Simulation summary

r2SCAN meta-GGA gives tetragonal Ba2Sr2Zn (space group I4/mmm, tetragonal) an energy of formation of -0.08 eV per atom.